- Na5Bi2Ti4Nb3O7F28 (P1): r²SCANh volume 15 Å³ per atom
- Hg6Cd2ZrTi7O24 (R3): r²SCANh, of the electrons alone, at long wavelengths refractive index 2.449, birefringence 0.031
- LuYPd4Ag4 (Amm2): DFT (r2SCAN) density 10.60 g/cm³, energy above competing phases 16 meV/atom, cohesive energy 4.21 eV/atom, states at Fermi level 0.17 per eV per atom
- KCo4Te4 (Amm2): DFT (r2SCAN) volume 28 Å³ per atom